Computed values

Bi<sub>2</sub>Te<sub>3</sub> (bismuth telluride), isolated sheet, 2L, parallel orientation, Te eclipsing Te
functional: HSEsol
calculated smallest valence-to-conduction band gap at the same k-point: 1.300 eV

Cd<sub>3</sub>ZnS<sub>2</sub>TeSe (space group Pm), superlattice period 1 + 1
functional: Stillinger-Weber (force field)
volume per atom: 26.4 Å³ per atom

CoRhNi<sub>2</sub>Cu<sub>2</sub> (space group P3m1), superlattice period 1 + 1
functional: PET-OMat-S (machine-learned potential)
volume per atom: 11.9 Å³ per atom

PtPdTe<sub>4</sub> (space group P2/m)
functional: PBE+D3(BJ)
average distance from Te to its 3 nearest neighbors: 2.709 angstrom

GeSSe, isolated sheet, 2L, parallel orientation, Se eclipsing Se
functional: PBE+D3(BJ)
bilayer binding energy: 0.351 J m⁻²

Be2IBr3 (space group Cm)
functional: LDA
remark: doubtful: it includes the strain energy of another functional's geometry
heat of formation: -1.19 eV atom⁻¹

LaThAg<sub>4</sub> (space group P6/mmm), superlattice period 2 + 2
functional: r2SCAN
volume per atom: 23.8 Å³ per atom

PdCuSnBi (space group P3m1)
functional: PBEsol
average DOS within approximately ±0.4 eV of the Fermi level: 0.395 states/eV per atom

MnBi2Te4, sheet, two layers, parallel, Te over Te
functional: LDA
E<sub>vac</sub> − E<sub>CBM</sub>: 4.49 eV

TiSnSe<sub>4</sub> (space group P3m1)
functional: SevenNet-l3i5+D3(BJ) (machine-learned potential)
bulk modulus: 32 GPa

Ni<sub>6</sub>GaGe (space group P4/mmm), superlattice period 2 + 2
functional: PBE
volume per atom: 11.5 Å³ per atom

PdBr<sub>2</sub> (palladium(II) bromide) (space group R-3m)
functional: vdW-DF-cx
calculated band gap: 0.00 eV